Calculated properties

MgInAlO4 (No. 74), -2.25% equibiaxial strain in (001) by r2SCAN+D3(BJ) → CBM effective mass 0.33 m₀